DFT results

HISS gives interstitial H in a non-crystalline In-Sn-Zn mixed oxide (In:Sn:Zn = 3:1:2 by moles of metal) (remark: a learned potential made the glass; not checked against measurements) a std. dev. over sites of the lowest single-hop barrier for the proton to move to another O, charge +1 of 0.23 eV.
DFT (r2SCAN) gives a Ga atom (bonded to 5 O; 3.69 Å from the defect) at interstitial H (charge -1; as H on metal; nearest metals Ga at 1.6 Å, In at 2.1 Å, In at 2.9 Å, Zn at 3.4 Å and Ga at 3.7 Å) in amorphous In-Ga-Zn oxide (In:Ga:Zn = 2:1:3) (remark: not checked against measurements; a learned potential made the glass; usually not the lowest form at this charge; includes a lasting rearrangement of the glass; without the cell's charged background, about 0.2 eV higher per unit of positive charge; with the core hole its sign may differ) an initial-state contribution to the Ga 1s binding energy shift from the average over Ga atoms in the defect-free film of -0.12 eV and an initial-state Ga 1s core-level shift (CLS) from the same atom's binding energy in the pristine structure of -0.23 eV.